Simulation summary

Formula & Space group & Case & Method & Formation energy [eV] \\
\hline
Cd₃HgZn₂Se₆ & #8 & neutral selenium monovacancy (next to 2 Cd, 1 Hg and 1 Zn), supercell size: 36 atoms, reference: pure elements & PBEsol & 1.8 \\